First-principles data

[optB88-vdW//rev-vdW-DF2] the reaction SiH2I2* → SiH2I* + I* on Co/Si-terminated CoSi(100) (remark: the same calculation in rev-vdW-DF2 missed its lab check; it probably has a faster way to split): E_TS − E(gas-phase reactant) = -2.30 eV
[RPBE//rev-vdW-DF2] reaction HCl* → Cl* + H* on Si-terminated CoSi2(111) precovered with 10.8 O per nm², surface cell area 1.12 nm² (remark: the layer has a lower arrangement that the search missed; the surface itself rearranges; the layer rearranges into a lower form than its reference; may include a further rebuilding of the surface; only an estimate, as no saddle converged; a reactant or product has no intact minimum): E_TS − E(gas-phase reactant) = 0.23 eV, difference in gas-referenced transition-state energy between the covered and clean surfaces (covered − clean) = -0.14 eV